{"formula": "cubic Sc4C3(100)/tetragonal CaO2(001) interface", "xc": "r²SCAN+rVV10 with HSE06 band edges", "valence offset (film less substrate) [eV]": 2.74, "conduction offset (film less substrate) [eV]": -1.40}
{"formula": "cubic GaP(110)/cubic Y2O3(110) interface", "xc": "r²SCAN+rVV10 with HSE06 band edges", "valence offset (film less substrate) [eV]": 3.05, "conduction offset (film less substrate) [eV]": -0.417}
{"formula": "orthorhombic InGaN2(100) [wurtzite (11-20)]/hexagonal ZnO(11-20) interface, coincidence cell 2", "xc": "r²SCAN+rVV10 with HSE06 band edges", "valence offset (film less substrate) [eV]": 1.01, "conduction offset (film less substrate) [eV]": 0.0812}
{"formula": "Fm-3m Rb2PtCl6(111) on P63/mmc MoSe2(0001)", "xc": "r²SCAN+rVV10 with HSE06 band edges", "valence offset (film less substrate) [eV]": -2.03, "conduction offset (film less substrate) [eV]": -0.419}